optB88-vdW on rev-vdW-DF2 geometries run on bare Pt(111), ordered monolayer of the carboxylic acid C7H6O2 (R-COOH → RCOO* + ½ H2, R = phenyl), 4.28 molecules per nm², 2 per cell (remark: this kind of calculation missed its lab check; such changes were mostly too negative; noisy by about 0.05 eV) finished: change in work function on coating = -2.19 eV
BEEF-vdW on rev-vdW-DF2 geometries run on bare rutile TiO2(110), ordered monolayer of the sulfonic acid C10H5F17O3S (R-SO3H → RSO3* + H*, R = 1H,1H,2H,2H-perfluorodecyl, H* on a surface anion), 2.61 molecules per nm², 1 per cell (remark: this kind of calculation missed its lab check; sensitive to the slab's thickness; such changes were mostly too negative) finished: change in work function on coating (the step in the vacuum level, with no band bending) = -0.03 eV